Simulation summary

When diethylzinc adsorbed on a full inhibitor layer of (dimethylamino)trimethylsilane (bound by SiMe3(NMe2) → SiC5H14N* + ½ H2; 2.0 per nm²) on bare Mo(110) (1.54 nm² cell) is calculated with transition-state theory on r2SCAN+rVV10 (remark: not checked against measurements; the adsorbed precursor has a lower state, perhaps behind a barrier; the inhibitors move aside, over an unknown barrier; with estimated vibrations), the molecular desorption activation energy from the local Arrhenius slope at 250 °C is 1.19 eV, the log10 A (s⁻¹), molecular desorption, 250 °C is 17.0, the 150 °C rate constant for desorption as the intact molecule, as log10(k/s⁻¹) is 2.8, the 250 °C rate constant for desorption as the intact molecule, as log10(k/s⁻¹) is 5.6 and the 350 °C rate constant for desorption as the intact molecule, as log10(k/s⁻¹) is 7.4.

When aniline adsorbed on (101) surface of α-cristobalite SiO$_{2}$ at a coverage of 4.9 OCH$_{3}$ nm⁻² (1.63 nm² periodic slab model) is calculated with transition-state theory on r2SCAN+rVV10 (remark: not checked against measurements), the molecular desorption activation energy from the local Arrhenius slope at 250 °C is 0.52 eV, the log10 A (s⁻¹), molecular desorption, 250 °C is 16.9, the 150 °C rate constant for desorption as the intact molecule, as log10(k/s⁻¹) is 10.6, the 250 °C rate constant for desorption as the intact molecule, as log10(k/s⁻¹) is 11.8 and the 350 °C rate constant for desorption as the intact molecule, as log10(k/s⁻¹) is 12.6.

When MoCl5 adsorbed on a full inhibitor layer of butylphosphonic acid (bound by BuPO3H2 + OH* → PC4H10O3* + H2O; 5.4 per nm²), less one molecule per cell, on amorphous Al2O3 with 7.2 OH per nm² (1.11 nm² cell) is calculated with transition-state theory on optB88-vdW//r2SCAN+rVV10 (remark: not checked against measurements; one patch of a glass that a learned potential made; the reference layer relaxed to a lower form; the slab has a lower form; with estimated vibrations), the molecular desorption activation energy from the local Arrhenius slope at 400 °C is 1.41 eV, the 250 °C rate constant for desorption as the intact molecule, as log10(k/s⁻¹) is 5.8, the 400 °C rate constant for desorption as the intact molecule, as log10(k/s⁻¹) is 8.9 and the 550 °C rate constant for desorption as the intact molecule, as log10(k/s⁻¹) is 10.8.

We ran transition-state theory on rev-vdW-DF2//r2SCAN+rVV10 on tetrakis(tert-butoxo)hafnium adsorbed on a full inhibitor layer of aniline (bound by aniline → C6H6N* + ½ H2; 1.9 per nm²), less one molecule per cell, on clean Ru(0001) surface (1.57 nm² periodic slab model) (remark: not checked against measurements; with estimated vibrations) and found that its molecular desorption activation energy from the local Arrhenius slope at 250 °C is 1.16 eV, its 150 °C rate constant for desorption as the intact molecule, as log10(k/s⁻¹) is 8.3, its 250 °C rate constant for desorption as the intact molecule, as log10(k/s⁻¹) is 11.0 and its 350 °C rate constant for desorption as the intact molecule, as log10(k/s⁻¹) is 12.7.

When Mo(CO)6 adsorbed on a full inhibitor layer of acetylacetone (enol) (bound by Hacac → C5H7O2* + ½ H2; 2.7 per nm²), less one molecule per cell, on bare W(110) (1.48 nm² cell) is calculated with transition-state theory on optB88-vdW//r2SCAN+rVV10 (remark: not checked against measurements; the adsorbed molecule has taken so much charge that it has all but reacted; with estimated vibrations), the molecular desorption activation energy from the local Arrhenius slope at 250 °C is 4.51 eV, the 150 °C rate constant for desorption as the intact molecule, as log10(k/s⁻¹) is -34.2, the 250 °C rate constant for desorption as the intact molecule, as log10(k/s⁻¹) is -23.9 and the 350 °C rate constant for desorption as the intact molecule, as log10(k/s⁻¹) is -17.0.

When butanethiol adsorbed on surface-chlorinated ($\bar{1}$11)-oriented monoclinic HfO$_{2}$ carrying 2.3 terminally bound and 6.9 bridge-bonded Cl per nm² (1.31 nm² periodic slab model) is calculated with transition-state theory on r2SCAN+rVV10 (remark: not checked against measurements; includes the strain of a crowded layer), the molecular desorption activation energy from the local Arrhenius slope at 250 °C is 0.42 eV, the log10 A (s⁻¹), molecular desorption, 250 °C is 16.9, the 150 °C rate constant for desorption as the intact molecule, as log10(k/s⁻¹) is 11.9 and the 250 °C rate constant for desorption as the intact molecule, as log10(k/s⁻¹) is 12.9.

We ran transition-state theory on optB88-vdW//r2SCAN+rVV10 on MoO2Cl2 adsorbed on a full inhibitor layer of diethyl sulfide (bound by Et2S → C2H5S* + C2H5*; 2.2 per nm²) on pristine (100) surface of TiN (1.78 nm² periodic slab model) (remark: not checked against measurements; with estimated vibrations) and found that its molecular desorption activation energy from the local Arrhenius slope at 400 °C is 2.70 eV, its 250 °C rate constant for desorption as the intact molecule, as log10(k/s⁻¹) is -6.9, its 400 °C rate constant for desorption as the intact molecule, as log10(k/s⁻¹) is -1.1 and its 550 °C rate constant for desorption as the intact molecule, as log10(k/s⁻¹) is 2.6.

We ran transition-state theory on rev-vdW-DF2//r2SCAN+rVV10 on HfCl4 adsorbed on a full inhibitor layer of 1,2,4-triazole (bound by triazole → C2H2N3* + ½ H2; 5.4 per nm²) on bare Cu(111) (1.48 nm² cell) (remark: not checked against measurements; with estimated vibrations) and found that its molecular desorption activation energy from the local Arrhenius slope at 250 °C is 1.42 eV, its 150 °C rate constant for desorption as the intact molecule, as log10(k/s⁻¹) is 0.0, its 250 °C rate constant for desorption as the intact molecule, as log10(k/s⁻¹) is 3.2 and its 350 °C rate constant for desorption as the intact molecule, as log10(k/s⁻¹) is 5.4.

When HfCl4 adsorbed on a full inhibitor layer of ethanol (bound by EtOH + OH* → C2H5O* + H2O; 4.1 per nm²) on amorphous TiO2 with 4.1 OH per nm² (1.46 nm² cell) is calculated with transition-state theory on r2SCAN+rVV10 (remark: not checked against measurements; one patch of a glass that a learned potential made; with estimated vibrations), the molecular desorption activation energy from the local Arrhenius slope at 250 °C is 1.83 eV, the log10 A (s⁻¹), molecular desorption, 250 °C is 18.5, the 150 °C rate constant for desorption as the intact molecule, as log10(k/s⁻¹) is -3.3, the 250 °C rate constant for desorption as the intact molecule, as log10(k/s⁻¹) is 0.9 and the 350 °C rate constant for desorption as the intact molecule, as log10(k/s⁻¹) is 3.7.

When (cyclopentadienyl)tris(dimethylamido)hafnium adsorbed on a full inhibitor layer of benzenethiol (bound by PhSH + NH2* → C6H5S* + NH3; 3.4 per nm²), less one molecule per cell, on amorphous Si$_{3}$N$_{4}$ with 4.3×10¹⁴ cm⁻² NH$_{2}$ and 4.3×10¹⁴ cm⁻² NH (1.16 nm² periodic slab model) is calculated with transition-state theory on optB88-vdW//r2SCAN+rVV10 (remark: not checked against measurements; one patch of a glass that a learned potential made; the slab has a lower form; with estimated vibrations), the molecular desorption activation energy from the local Arrhenius slope at 250 °C is 1.02 eV, the 150 °C rate constant for desorption as the intact molecule, as log10(k/s⁻¹) is 6.9, the 250 °C rate constant for desorption as the intact molecule, as log10(k/s⁻¹) is 9.2 and the 350 °C rate constant for desorption as the intact molecule, as log10(k/s⁻¹) is 10.8.

We ran transition-state theory on rev-vdW-DF2//r2SCAN+rVV10 on tricarbonyl(trimethylenemethane)ruthenium adsorbed on a full inhibitor layer of acetic acid (bound by AcOH + OH* → C2H3O2* + H2O; 3.9 per nm²) on a-Ta$_{2}$O$_{5}$ with a surface OH coverage of 4.7 per nm² (1.27 nm² periodic slab model) (remark: not checked against measurements; one patch of a glass that a learned potential made; the slab has a lower form; with estimated vibrations) and found that its molecular desorption activation energy from the local Arrhenius slope at 250 °C is 0.54 eV, its 150 °C rate constant for desorption as the intact molecule, as log10(k/s⁻¹) is 11.1 and its 250 °C rate constant for desorption as the intact molecule, as log10(k/s⁻¹) is 12.4.